HISS run on interstitial C near the interface of SiO2 on 4H-SiC(1-100), 1.0 Å into the amorphous SiO2 from interface 2, bonded to 1 C + 3 Si at charge +2, bonded to 1 C + 2 Si at charge -2 (remark: one site in one model; shallow levels aren't counted; includes a wider rearrangement of the stack; the defect moves or rebonds away from this site; its depth differs with its charge) finished: stable charge with the Fermi level at the VBM of 4H-SiC = 2 e, stable charge with the Fermi level at the CBM of 4H-SiC = 0.00 e